First-principles data

| Formula | Space group | System | Theory | Remark | WF [eV] |
|---|---|---|---|---|---|
| tetragonal HfRhPtIn | I-4m2 | (100) slab, 8.4 Å film | PBEsol | - | 4.35 |
| hexagonal GdAgSi | P-62m | (10-10) slab, 12.1 Å film | HSEsol | doubtful: the k-mesh, or the interpolation on it, may be too coarse | 2.80 |
| hexagonal CaNi2Ga | P6_3/mmc | (10-10) slab, 10.6 Å film | vdW-DF-cx | - | 3.62 |
| La2Pd2Cu | Immm | (100) surface, 6.8 Å film | r²SCAN | - | 2.95 |
| rhombohedral NiB4 | R-3m | (11-20) slab, 5.8 Å film | HSE12s | - | 5.23 |
| hexagonal TaRh3 | P6_3/mmc | (0001) slab, 13.3 Å film | r²SCAN | - | 4.95 |
| orthorhombic PdIn2 | Fddd | (010) slab, 7.4 Å film | WC | - | 4.04 |
| hexagonal Ti4SnN2O | P-6m2 | (11-20) slab, 7.6 Å film | LDA | - | 3.64 |